Formula & Space group & System & Theory & Remark & Work function [eV] \\
\hline
LaCoNiAs2 & I-4m2 & (100) surface, 6.1 Å film & HISS & doubtful & 3.81 \\